Simulation summary

- 2H-aluminium nitride, v_N–B_Al pair, charge 0, spin 1/2, about Cs symmetry, nucleus: N with 1 B at 1.60 Å and 3 Al at 1.90 to 1.94 Å, 1.6 Å from the atom with the most spin: r²SCAN on HSE06 geometries (remark: in a test radical the isotropic part was over 25% off the all-electron value) isotropic ¹⁴N hyperfine coupling a 16.9 MHz, axial ¹⁴N hyperfine coupling b (A∥ = a + 2b) 1.84 MHz